Crystal, Case, Theory, Remark, net Ir loading per cycle at T = 100 °C [atoms/nm²]
"thermal ALD of Ir on Ir(111) from Ir(acac)3, then H2O", "doses: 10 Pa for 2 s then 100 Pa for 10 s, with 5 s purges, acac: acetylacetonate", a mean-field microkinetic model on rev-vdW-DF2 (worse than guessing on published processes), "this model missed its lab check; the model has no sink for the precursor's carbon, so any that stays limits growth; no growth of Ir, with solid C favoured; that may be false, as this functional puts deposition too far uphill", 0.017